Formula & Symmetry & Theory & E$_f$ [eV/atom] \\
\hline
CrErO$_4$ & I4$_1$/a & r2SCAN+U & -2.81 \\
TiNb2C2 & C2/c & r2SCAN meta-GGA & -0.70 \\
InLa$_2$Sb$_4$ & P$\bar{4}$m2 & r2SCAN+rVV10 & -0.92 \\
NbLi$_6$CsO$_6$ & R$\bar{3}$m & HSE06 hybrid DFT & -2.17 \\
CdMg$_2$N$_2$ & I4/mmm & r2SCAN meta-GGA & -0.41 \\
MnBF$_5$ & C2/c & r2SCAN+U & -3.03 \\
Ti$_3$Ca$_2$O$_8$ & C2/m & r2SCAN+U & -3.42 \\
AlHg$_2$AgSe$_4$ & I$\bar{4}$2m & HSE06 hybrid DFT & -0.54 \\
LaMg2Ni9 & R-3m & r2SCAN meta-GGA & -0.19 \\
Rb3Se5 & P1 & r2SCAN meta-GGA & -0.86 \\
ZrSc$_2$N$_3$ & Immm & r2SCAN+rVV10 & -2.22 \\
Cu$_2$SiTe$_2$Se & Cmc2$_1$ & r2SCAN+rVV10 & -0.14 \\